Simulation summary

When substitutional Sb on the Si site at the Σ3 (112)[1$\bar{1}$0] symmetric tilt grain boundary in CoSi$_{2}$ (fluorite structure) (X_Si substitutional at the GB, distance to GB plane 2.4 Å, one X atom per 1.04 nm²) is calculated with r2SCAN (remark: not checked against measurements), the impurity segregation energy with respect to a substitutional lattice site in bulk CoSi$_{2}$ (negative if bound) is -0.04 eV.
When the reaction [C2H3O2]* + Ru(tmm)(CO)3 → [C2H3O2]Ru(tmm)(CO)2* + CO (Ru(tmm)(CO)3 = tricarbonyl(trimethylenemethane)ruthenium) at a full inhibitor layer of acetic acid (bound by AcOH → C2H3O2* + ½ H2; 7.6 per nm²), less one molecule per cell, on bare Ru(0001) (1.57 nm² cell) is calculated with r2SCAN+rVV10 (remark: not checked against measurements; an unconfirmed saddle), the transition-state energy relative to the separated reactants is 1.98 eV and the surface reaction barrier starting from the adsorbed state is 2.45 eV.
When H interstitial in amorphous In$_{2}$O$_{3}$ (realization no. 6 of the 180-atom cell, electron chemical potential at the CBM, atomic reference ½H$_{2}$) is calculated with HSE06 (relaxed in HSE06) (remark: a learned potential made the glass; not checked against measurements; includes a lasting rearrangement of the glass), the ΔE$_{f}$ of OH adjacent to two trapped electrons at its lowest-energy site (q = -1) is 0.52 eV.
When a freestanding HfO$_{2}$ membrane with (111) faces and 8 cation layers, derived from the polar oIII polymorph (Pca2_1) (polarization along c, H$_{2}$O adsorbed on both sides, 4 per side per 45 Å² surface cell) is calculated with r2SCAN+rVV10 (remark: not checked against measurements), the distance between cation planes 7 and 8, counting from the positively polarised side is 2.954 Å.
We ran PBE0-D3(BJ)//ωB97X-D3(BJ) on the gas-phase dissociation InCl2Br → InClBr + Cl (remark: not checked against measurements) and found that its D_0 is 3.57 eV.
We ran LC-ωPBE-D3(BJ)/SMD//B3LYP-D4 with no outer waters on the aqueous conversion of [HfF(OH)4(H2O)]⁻ (octahedral, singlet) to [HfF(OH)4(H2O)2]⁻ (pentagonal bipyramidal, singlet) (balanced by liquid water) (remark: not checked against measurements) and found that its standard Gibbs free energy change at 25 °C is 40.2 kJ mol⁻¹.
When the reaction Si-N + NH3 → Si-NH2 + H-N of one molecule with one Si-N bond in SiOCN (amorphous, 11 at% H, model formula Si$_{40}$O$_{40}$N$_{18}$C$_{10}$H$_{14}$) (at one 1.8 Å bond picked for a low transition state, with the attacked Si bonded to 1 O, 2 N and 1 C, and the leaving N to 3 Si at angles of 111° and 131° to the bond, at the transition state) is calculated with r2SCAN+rVV10 (remark: the glass is a bond-switching model), the Bader charge on the attacked Si atom is 3.06 e, the net atomic charge of the leaving N from Bader analysis is -2.23 e, the Bader charge of the nitrogen from the molecule is -1.50 e and the partial charge (Bader) on the transferred H is 0.51 e.
We ran B3LYP-D4/C-PCM on silicon–chlorine bond scission in SiCl$_{3}$-Cl on reaction with OH⁻ under aqueous conditions (3 additional explicit water molecules, 1 M etchant, associative mechanism) (remark: this method missed its lab check) and found that its Gibbs free energy rise ΔG (25 °C, between the two barrier-defining points of ωB97M-V) is 56.1 kJ mol⁻¹.